Computed values

When a neutral O vacancy (site 2 of 2) in BaPbNb2O6 in P4/mmm (30-atom cell) is calculated with RPBE, the average DOS within approximately ±0.4 eV of the Fermi level is 0.320 states/eV per atom. When orthorhombic barium zirconium telluride BaZrTe6 in Amm2 is calculated with DFT (r2SCAN), the average DOS within approximately ±0.4 eV of the Fermi level is 0.349 states/eV per atom. When orthorhombic hafnium niobium titanium oxide HfNbTi2O8 in Cmm2 is calculated with DFT (r2SCAN) (remark: doubtful), the average DOS within approximately ±0.4 eV of the Fermi level is 0.296 states/eV per atom and the spin polarization ratio near the Fermi energy is 70.10 %. We ran DFT (r2SCAN) on cubic niobium bismuth antimonide Nb6BiSb in Pm-3 and found that its average DOS within approximately ±0.4 eV of the Fermi level is 0.600 states/eV per atom. We ran revPBE on a manganese-for-cobalt substitution (Mn_Co) in tetragonal cobalt nickel silicide CoNiSi4 in P4/mmm (1 in 4) and found that its average DOS within approximately ±0.4 eV of the Fermi level is 0.296 states/eV per atom. We ran PBE+D3(BJ) on a chlorine-for-selenium substitution (Cl_Se) (next to 3 Nb) in trigonal NbWSe2Te2 in P3m1 (1 in 8) and found that its average DOS within approximately ±0.4 eV of the Fermi level is 0.346 states/eV per atom. We ran DFT (LDA) on neutral hydrogen in an interstitial position (H_i) in trigonal HfTiS2Se2 in P-3m1 (24-atom cell) (remark: doubtful: the average over energy may be far from the value at the Fermi level itself, and can even change the other way) and found that its average DOS within approximately ±0.4 eV of the Fermi level is 0.299 states/eV per atom. We ran SCAN on hexagonal hafnium vanadium nitride HfVN2 in P-6m2 and found that its average DOS within approximately ±0.4 eV of the Fermi level is 0.629 states/eV per atom. We ran DFT-PBEsol on a tin-for-hafnium substitution (Sn_Hf) in rock-salt HfN (6.25% Sn) and found that its average DOS within approximately ±0.4 eV of the Fermi level is 0.299 states/eV per atom. When Ni substituting for Pt in PtCuAl2 in P4mm (1 in 8) is calculated with BLYP, the average DOS within approximately ±0.4 eV of the Fermi level is 0.323 states/eV per atom. When a hafnium-for-zirconium substitution (Hf_Zr) (site 1 of 2) in orthorhombic zirconium tungsten ruthenium silicide Zr3WRu2Si3 in Amm2 (16.7% Hf) is calculated with DFT-PBEsol, the average DOS within approximately ±0.4 eV of the Fermi level is 0.380 states/eV per atom. When an yttrium-for-zirconium substitution (Y_Zr) in rhombohedral hafnium zirconium carbide HfZrC2 in R-3m (under +1% of biaxial strain in the (0001) plane ({111} on the underlying cubic axes), 1 in 8) is calculated with DFT-PBE, the average DOS within approximately ±0.4 eV of the Fermi level is 0.172 states/eV per atom.